DFT results

At the r2SCAN level, Sr$_2$ScNbO$_6$ in P4/mmm shows a cell volume per atom of 13.4 Å³/atom.